First-principles data

When Ge3 La5 Se1 (space group P6_3/mcm, no. 193) is calculated with r2SCAN meta-GGA, the average Bader volume of La is 24.9 Å^3, the average Bader volume of Ge is 36.8 Å^3 and the average Bader volume of Se is 27.3 Å^3.

When CsCuPuCl6 (space group C2) is calculated with r2SCAN+U+rVV10, the average Bader volume of Cs is 37.5 Å^3, the average Bader volume of Cu is 14.4 Å^3, the average Bader volume of Pu is 18.1 Å^3 and the average Bader volume of Cl is 32.5 Å^3.

When Te1 Y4 Zn1 (space group Pnma, no. 62) is calculated with r2SCAN meta-GGA, the average Bader volume of Y is 22.5 Å^3, the average Bader volume of Zn is 34.2 Å^3 and the average Bader volume of Te is 40.1 Å^3.

When Rb2WBr2F4 (space group I4/mmm) is calculated with r2SCAN+U+rVV10, the average Bader volume of Rb is 27.6 Å^3, the average Bader volume of W is 12.0 Å^3, the average Bader volume of Br is 35.0 Å^3 and the average Bader volume of F is 16.8 Å^3.